{"compound": "Cs2O2", "space_group": "Immm", "method": "r2SCAN+rVV10", "net spin moment [μ_B/atom]": 0.0}
{"compound": "CuNb3O8", "space_group": "P2_1/c", "experiment": "band gap = 1.3 eV (300 K)", "method": "r2SCANh", "calculated bandgap [eV]": 1.5}
{"compound": "SmTiPt6(1 1 1) slab", "space_group": "P4/mmm", "method": "DFT (r2SCAN)", "workfunction [eV]": 4.3}
{"compound": "LiTaTeO6", "space_group": "R3", "method": "DFT (r2SCAN)", "crystallographic density D_x [g/cm^3]": 6.71, "ΔE vs. competing phases [meV per atom]": -18, "cohesive energy [eV atom⁻¹]": 5.29}
{"compound": "La3Lu2Ga3O12", "space_group": "Ia-3d", "method": "hybrid DFT (HSE06)", "calculated direct band gap [eV]": 4.76, "calculated E_g^SOC [eV]": 4.72}
{"compound": "Sc5Se2(5 1 0) slab", "space_group": "C2/c", "method": "DFT (r2SCAN)", "surface energy γ [J/m²]": 1.0}
{"compound": "Sr3WO6", "space_group": "P2_1/c", "method": "r2SCAN+rVV10", "modulus of rigidity [GPa]": 55, "Young's modulus [GPa]": 143}
{"compound": "Sc3Zr5N8", "space_group": "R-3m", "system": "neutral N vacancy", "method": "r2SCAN with the RPA's correction", "N vacancy formation energy with RPA correction [eV]": 3.76}
{"compound": "Lu16Cu15CoO48", "space_group": "P-1", "method": "r2SCAN+U", "remark": "the magnetic order is undecided", "net spin moment [μ_B/atom]": 0.0}
{"compound": "Ta2BeB", "space_group": "P2_1/m", "method": "DFT (r2SCAN)", "bulk modulus K [GPa]": 247}
{"compound": "CaGa2Se4", "space_group": "Cccm", "method": "DFT (r2SCAN)", "net spin moment [μ_B/atom]": 0.0}
{"compound": "vanadomalayaite (CaVSiO5)", "method": "r2SCAN+U", "remark": "the magnetic order is undecided", "net spin moment [μ_B/atom]": 0.0}